- gaseous NbOF, name: fluorooxoniobium: ωB97M-V without VV10//ωB97X-D3(BJ) permanent dipole moment (PDM) 4.11 D
- gaseous HOSiH2OSiH2Cl: ωB97X-D3(BJ) electric dipole magnitude 0.84 D
- an isolated pair of neutral As and Bi atoms, lowest electronic state found, positive if the Bi end is positive: scalar-relativistic r²SCAN dipole moment at R = 0.35 Å -3.94 D, dipole moment at R = 0.4 Å -2.96 D, dipole moment at R = 0.45 Å 0.32 D, dipole moment at R = 0.5 Å 3.93 D, dipole moment at R = 0.6 Å 2.21 D, dipole moment at R = 0.7 Å -1.85 D
- calcium–silver neutral-atom pair in isolation, lowest state found, a positive value means Ag is the positive end of the dipole: scalar-relativistic r²SCAN dipole moment at R = 2 Å -1.09 D, dipole moment at R = 2.2 Å -1.32 D, dipole moment at R = 2.4 Å -1.62 D
- gaseous NbF5, the monomer of Nb4F20, from the crystal with space group C2/m, 1 formula unit per primitive cell: rev-vdW-DF2 magnitude of the molecular dipole 0.00 D, lowest harmonic frequency 96 cm^-1
- niobium–cadmium neutral-atom pair in isolation, lowest state found, a positive value means Cd is the positive end of the dipole: scalar-relativistic r²SCAN dipole moment at R = 0.3 Å -1.14 D, dipole moment at R = 0.35 Å -2.73 D, dipole moment at R = 0.4 Å -2.13 D, dipole moment at R = 0.45 Å -1.14 D, dipole moment at R = 0.5 Å -3.24 D, dipole moment at R = 0.6 Å -4.63 D
- gaseous CuF(NH2), name: amidofluorocopper: ωB97M-V without VV10//ωB97X-D3(BJ) permanent dipole moment (PDM) 5.02 D
- gaseous Co(C10H20N3S2)3 (C10H20N3S2 has SMILES CCN(CC)C(=S)N=C([S-])N(CC)CC), from the crystal with space group P21/c, 4 formula units per primitive cell: rev-vdW-DF2 magnitude of the molecular dipole 3.55 D, average length of the Co–S bonds 2.240 Å
- helium–lutetium neutral-atom pair in isolation, lowest state found, a positive value means Lu is the positive end of the dipole: scalar-relativistic r²SCAN dipole moment at R = 0.1 Å -0.12 D, dipole moment at R = 0.125 Å -0.09 D, dipole moment at R = 0.15 Å -0.08 D, dipole moment at R = 0.2 Å -0.08 D, dipole moment at R = 0.25 Å -0.02 D, dipole moment at R = 0.3 Å 0.12 D
- neon–niobium neutral-atom pair in isolation, lowest state found, a positive value means Nb is the positive end of the dipole: scalar-relativistic r²SCAN dipole moment at R = 0.2 Å -1.73 D, dipole moment at R = 0.25 Å -1.78 D, dipole moment at R = 0.3 Å -1.85 D, dipole moment at R = 0.35 Å -2.01 D, dipole moment at R = 0.4 Å -2.23 D, dipole moment at R = 0.45 Å -2.72 D
- gaseous RuO2(NH2O)(OH): ωB97X-D3(BJ) electric dipole magnitude 3.83 D
- beryllium–fluorine neutral-atom pair in isolation, lowest state found, a positive value means F is the positive end of the dipole: scalar-relativistic r²SCAN dipole moment at R = 0.05 Å 0.02 D, dipole moment at R = 0.07 Å 0.25 D, dipole moment at R = 0.1 Å 1.03 D, dipole moment at R = 0.125 Å 1.17 D, dipole moment at R = 0.15 Å 0.61 D, dipole moment at R = 0.2 Å -0.51 D
- gaseous Ti(NH2)3, name: triamidotitanium: ωB97M-V without VV10//ωB97X-D3(BJ) permanent dipole moment (PDM) 0.00 D
- gaseous ScCp2(vinyl): PBE0-D3(BJ) dipole moment of the molecule, μ 1.78 D, energy of the highest-lying occupied molecular orbital -6.46 eV, theoretical HOMO-LUMO energy gap 5.03 eV, zero point energy 549.9 kJ/mol, S°(298 K) 470 J/(mol K), harmonic frequency of the mode with the highest IR intensity 808 cm^-1
- gaseous MoCl5(NH2), name: amidopentachloromolybdenum: ωB97M-V without VV10//ωB97X-D3(BJ) permanent dipole moment (PDM) 3.45 D
- gaseous Al(CH3CH(CH2)CH3)2F: PBE0-D3(BJ) static dipole moment 2.10 D, highest occupied molecular orbital (HOMO) level -7.18 eV, theoretical HOMO–LUMO energy gap 6.77 eV, zero-point vibration energy 642.9 kJ/mol, S°(298 K) 494 J/(mol K)